Q: What does transition-state theory on HSE06-D3(BJ)//r2SCAN+rVV10 give for the reaction GeH4(g) + H* → GeH3* + H2(g) (exchange with a surface group; the molecule's Ge atom gives one of its own H atoms to the leaving group, and takes the surface's) at a surface Si atom on Si₀.₅Ge₀.₅(001)-2×1 with H surface coverage, in-plane lattice constant fixed to that of Si (ε = −2.0%) (2.36 nm² surface cell) (remark: not checked against measurements; a lower path may exist; one random arrangement of the alloy)?
A: The log₁₀ of the rate of crossing the barrier from the gas, per free site, in s⁻¹, at p = 1 Torr and T = 400 °C is -9.0, the log₁₀ of the rate of crossing the barrier from the gas, per free site, in s⁻¹, at p = 1 Torr and T = 600 °C is -5.7, the log₁₀ of the rate of crossing the barrier from the gas, per free site, in s⁻¹, at p = 1 Torr and T = 800 °C is -3.6, the log₁₀ of the rate of crossing the barrier from the gas, per free site, in s⁻¹, at p = 1 Torr and T = 1000 °C is -2.1, the log10(k/s⁻¹) from the adsorbed state at 400 °C is -2.1 and the log10(k/s⁻¹) from the adsorbed state at 600 °C is 1.5.

Q: What does harmonic transition-state theory on RPBE//rev-vdW-DF2 give for the reaction cyclo[C(CH₂CH₃)(SiH₂)CHCHCHCH]* → cyclo[C(CH₂CH₃)(SiH)CHCHCHCH]* + H* on Si-terminated NiSi₂(111)?
A: The log10 of the forward rate constant in s⁻¹ at 200 °C is 10.0, the log10 of the forward rate constant in s⁻¹ at 300 °C is 10.6, the log10 of the forward rate constant in s⁻¹ at 400 °C is 11.0 and the 300 °C reverse rate constant per site at unit coverages, log10(k/s⁻¹) is 7.4.

Task: estimate the r2SCAN+rVV10 with HSE06 band edges result for a W(Cd) center in wurtzite cadmium monosulfide (P6₃mc) (remark: such peaks were too low in GaN).
Answer: peak emission energy Eem for hole capture at charge +1 (if radiative) 1.46 eV

Task: estimate the r2SCAN result for P42/nmc tetragonal HfO₂, Er on 6.25% of cation sites, compensating O vacancies on 1.56% of O sites (in-plane lattice fixed to the polar phase's (001) plane at 0% biaxial strain, most stable orientation of this phase, one Hf₃₀Er₂O₆₃ special quasirandom structure) (remark: not checked against measurements; the tetragonal cell is distorted, and is tetragonal only on average).
Answer: minimum pseudocubic lattice parameter 5.044 Å, intermediate pseudocubic lattice constant 5.100 Å and longest pseudocubic lattice parameter 5.260 Å

Q: What does PBEsol give for 6.25 cat.% Sc-doped tetragonal HfO₂ (P42/nmc) with 1.56% compensating plus 1.56% uncompensated vacancies on the O sites (zero stress, one Hf₃₀Sc₂O₆₂ special quasirandom structure (SQS)) (remark: the same calculation in r2SCAN+rVV10 missed its lab check; the tetragonal cell is distorted, and is tetragonal only on average)?
A: The E − E_Pca2_1 is 41.9 meV per formula unit.

Task: estimate the detailed balance with unit sticking on r2SCAN+rVV10//rev-vdW-DF2 result for ScCl₃ on Al/Sc-terminated Al₃Sc(111) (remark: the same calculation in rev-vdW-DF2 missed its lab check on binding energies).
Answer: log10 of the thermal desorption rate constant k_des in s⁻¹ at 200 °C -14.9, log10 of the thermal desorption rate constant k_des in s⁻¹ at 300 °C -9.3 and log10 of the thermal desorption rate constant k_des in s⁻¹ at 400 °C -5.4

Task: estimate the r2SCAN result for a trivalent silicon defect bonded to three oxygen atoms near the interface of SiO₂ on the polar faces of 4H-SiC (4.6 Å into the amorphous SiO2 from interface 1, the Si face, (0001), of 4H-SiC against SiO2, total charge +1, reaction: Si-H + H on an anion → bare Si + H2) (remark: one path at one site in one model; the bonds that change differ from those named; the same calculation in HSE06 missed its lab check).
Answer: energy of the initial state relative to the neutral dangling bond alone, H2 in the gas and a hole at the valence edge of 4H-SiC -2.01 eV, energy of the transition state relative to the neutral dangling bond alone, H2 in the gas and a hole at the valence edge of 4H-SiC -0.88 eV and energy of the final state relative to the neutral dangling bond alone, H2 in the gas and a hole at the valence edge of 4H-SiC -1.53 eV

Task: estimate the RPBE on rescaled r2SCAN geometries result for a substrate-free layer, 0.59 nm thick, parallel to the (101) plane of moly disilicide (I4/mmm) (6 atomic layers thick, Si surface and Mo subsurface layers on each side, 0.99 Å apart before relaxation).
Answer: density of states at the Fermi level 0.500 states/(eV atom)

Task: estimate the r2SCAN ΔSCF on r2SCAN+rVV10 geometries result for an O atom (bonded to 3 Mo of the surface) of reacted MeSO3H (split into CH3OS (on Mo), O (on Mo) and OH (on Mo)) on clean Mo(110) surface (surface coverage 0.89 nm⁻²) (remark: its lab check passed, but had no case like this; other products may be lower).
Answer: EB(O 1s) (EF = 0, calibrated to one experimental line) 530.14 eV

Task: estimate the r2SCAN result for an O atom (bonded to 2 In, 1 Ga and 1 Zn; 2.19 Å from the defect) at interstitial H (charge +1; as a hydroxyl; nearest metals Zn at 2.3 Å, In at 2.4 Å, In at 2.5 Å, Zn at 2.6 Å and In at 3.0 Å) in amorphous multicomponent oxide with In, Ga and Zn cations in a mole ratio of 5:1:6 (remark: such values missed their lab check; a learned potential made the glass).
Answer: C_Q(¹⁷O) -2.64 MHz and η (EFG) 0.88

Task: estimate the RPBE//rev-vdW-DF2 result for adsorbed CH₃O on the (111) surface of rhodium (surface cell area 1.01 nm²).
Answer: average formation energy ΔE_form per adsorbed species at 7.9 adsorbates/nm², with gaseous CH₄, H₂O and H₂ as references 2.00 eV, average formation energy ΔE_form per adsorbed species at 8.9 adsorbates/nm², with gaseous CH₄, H₂O and H₂ as references 2.17 eV and average formation energy ΔE_form per adsorbed species at 9.9 adsorbates/nm², with gaseous CH₄, H₂O and H₂ as references 2.45 eV

Task: estimate the ωB97M-V//ωB97X-D3(BJ) result for the gas-phase dissociation Zr(SiH3)4⁻ → Zr(SiH3)3 + SiH3⁻ (remark: not checked against measurements).
Answer: D(0 K) 3.47 eV

Q: What does r2SCAN give for the (111) ISF in indium monophosphide (F-43m) (2% biaxial compressive strain in the plane)?
A: The dilatation normal to the fault plane is 0.01 Å and the electron potential-energy step across the fault, towards the cation face is 0.014 eV.

Q: What does r2SCAN ΔSCF give for a Ga atom (with a share of the trapped electrons; neighbours O at 1.89, 1.98 and 2.07 Å; nearest metal Ga at 2.64 Å; 1.42 Å from the defect) at an O vacancy (charge 0; the missing O was bonded to 3 Ga; nearest metals Ga at 1.4 Å, Ga at 1.6 Å, Ga at 2.3 Å, Zn at 3.2 Å and Ga at 3.3 Å) in amorphous Ga-Zn oxide (Ga:Zn = 2:1) (remark: not checked against measurements; a learned potential made the glass)?
A: The ΔBE(Ga 2p) relative to the Ga mean in the defect-free film is -0.19 eV.

Q: What does PBE0-D3(BJ)//ωB97X-D3(BJ) give for the gas-phase reaction Hf(CH3)2Cp2 + Si(OH)2(OSiH3)2 → Hf(OSi(OH)(OSiH3)2)(CH3)2Cp + CpH (second reactant: a molecular model of a geminal silanol; surface modeled: silica) (remark: not checked against measurements)?
A: The enthalpy of reaction at 298 K is -12.9 kJ mol⁻¹.

Q: What does r2SCAN give for interstitial H in amorphous In-Ga oxide (In:Ga = 1:5) (charge -1, as a hydroxyl whose O is bonded to Ga at 1.95 Å, Ga at 2.18 Å, with the next O 2.26 Å from H) (remark: a learned potential made the glass; this method's wavenumbers just missed their lab check)?
A: The ν_O-H (harmonic) is 3734 1/cm, the R_O-H is 0.965 Å and the q_Bader(H) is 0.58 e.